We ran LDA on the (10-10) surface of CsK2At3 (space group P-3m1) (4.5 Å film) and found that its theoretical minimum direct energy gap is 2.389 eV. We ran r2SCAN on the (010) surface of Pb₅Sn₂Se₇ (space group C2/m) (13.4 Å slab) and found that its ionisation energy is 4.39 eV.